DFT results

[SevenNet-l3i5 (machine-learned potential)] rutile magnesium fluoride (#136): formation enthalpy = -3.57 eV per atom; vs experiment: formation enthalpy -1127.7 kJ/mol (298 K)
[PET-OMat-S (machine-learned potential)] AlZnV₄C₂ (#187): formation enthalpy = -0.47 eV per atom